DFT results

HSE06 (relaxed in HSE06) predicts that the Cl-for-O substitution in amorphous In-Zn oxide with 1 In to every 2 Zn (on a fourfold-coordinated O site with Zn (1.96, 2.03 Å) and In (2.06, 2.46 Å) neighbors in the defect-free host) (remark: a learned potential made the glass; not checked against measurements; one site in one model; includes a lasting rearrangement of the glass) has an energy of reaction of ½Cl2 with the oxygen vacancy of charge 0 to give a filled site of charge +1 (Fermi level at the bottom of the conduction band, negative if energetically favourable) of -1.46 eV and an energy of reaction of ½Cl2 with the oxygen vacancy of charge +2 to give a filled site of charge +1 (Fermi level at the bottom of the conduction band, negative if energetically favourable) of -3.40 eV.